Calculated properties

Calculations on GaAlP$_{2}$ (gallium aluminum phosphide) (P$\bar{4}$m2) (under biaxial strain of -1% in the (001) plane) with DFT (r2SCAN) yield a volume of 20 Å³ per atom.
Calculations on the Cu-Nb compound CuNb (Pm$\bar{3}$m) with revPBE (remark: doubtful) yield a D(E) averaged from about 0.2 eV below to about 0.2 eV above E$_{F}$ of 0.666 states/eV per atom.
Calculations on Li$_{4}$TiO$_{4}$ (lithium titanium oxide) (Cmcm) with DFT (PBE) (remark: doubtful: the k-points may have missed a band edge, or a crossing of bands) yield a conduction-band effective mass of 5.01 m_e.
With DFT (LDA), we obtain for C1 O4 Si1 (P$\bar{6}$m2) a volume of 13 Å³ per atom.
With DFT (PBE), we obtain for LiAg$_{3}$Cl$_{4}$ (lithium silver chloride) (P$\bar{4}$3m) a formation enthalpy of -0.8 eV per atom.
With DFT (LDA), we obtain for a sheet of ZnBi2Te4 (+1.2% biaxial strain in its plane) an E$_{vac}$ − E$_{CBM}$ of 4.7 eV.
Calculations on monoclinic NaOH (under biaxial strain of +1.5% in the (010) plane) with PW91 yield a conduction-band effective mass of 0.48 m_e.
Calculations on Sr$_{3}$MgNb$_{2}$O$_{9}$ (strontium magnesium niobium oxide) (P$\bar{3}$m1) (+1% strain along the [11$\bar{2}$0] axis, no transverse cell relaxation) with SCAN (remark: doubtful: it includes the strain energy of another functional's geometry) yield an E(ε) − E(0) of 2.365 meV per atom.
With HSE06@PBE, we obtain for Ga1 Se1 Te1 Tl1 (R3m) (shear strain of +3.6% between the [1$\bar{1}$00] and [0001] directions) (remark: doubtful: the step to a band edge, which was taken from another method's bands, may not hold here) a calculated smallest direct gap of 0.189 eV.
With GFN1-xTB (tight binding), we obtain for InGaAlP$_{3}$ (indium gallium aluminum phosphide) (P3m1) (under biaxial strain of -1% in the (0001) plane) a volume of 23 Å³ per atom.
With rigid-ion Morse (force field), we obtain for CrFeO$_{3}$ (chromium iron oxide) (R$\bar{3}$) (+2.4% strain along the [0001] axis, no transverse cell relaxation) an E(ε) − E(0) of 5.944 meV per atom and a σ (uniaxial, tension positive) of 8.123 GPa.
Calculations on a nanosheet of NiCl$_{2}$ (nickel chloride) (at the lattice parameters of ZnCl$_{2}$) with DFT (PBEsol) yield a minimum optical phonon frequency ω$_{min}$ at the Γ point (imaginary modes negative) of 168.8 cm⁻¹.